Simulation summary

Mn-decorated Σ3 (112)[1-10] coherent twin boundary of bcc Mo (on Mo sites, solute coverage 8.22 atoms/nm²) was studied in LDA + Landauer transport (remark: the same calculation in r2SCAN missed its lab check on pure metals' clean boundaries; the solute changed the boundary's structure; the functionals differ widely on the added resistance; what a magnetic solute adds depends strongly on the functional; may not be converged), where its RA_doped − RA_clean equals 0.1 fΩ m², its RA equals 0.738 fΩ m², its mean electron reflection probability equals 48.1 % and its Landauer conductance per unit cross-sectional area equals 0.6524 ×10¹⁵ S/m².